{"compound": "tetragonal CaSi3", "space_group": "I4/mmm", "system": "Mg substitutional on Ca (17-fold site), 1 out of 16", "method": "GGA-PBEsol", "mean density of states in a window of roughly ±0.4 eV centred on EF [states/eV per atom]": 0.357}